Computed values

Compound & System & Functional & Remark & ²⁹Si a_iso [MHz] & ²⁹Si anisotropic HFCC A_aniso (A∥ = A_iso + 2A_aniso) [MHz] \\
\hline
Si & In_Si-Se_Si pair, charge 0, spin 1/2, about C3v symmetry, nucleus: Si with 4 Si at 2.35 to 2.36 Å, 5.82 Å from the atom with the most spin, mean of 6 alike & DD-PBE0 on HSE06 geometries & probably depends on the cell's size; the isotropic part lacks core polarization & -19.4 & -0.53 \\
4H-SiC & Hg_Si, 4H polytype, charge -1, spin 1/2, on the hexagonal site of Si, about C1 symmetry, nucleus: Si with 4 C at 1.85 to 1.90 Å, 5.01 Å from the atom with the most spin & r2SCAN on HSE06 geometries & rough, as it's sensitive to the k-mesh; the isotropic part lacks core polarization & 13.3 & -1.39 \\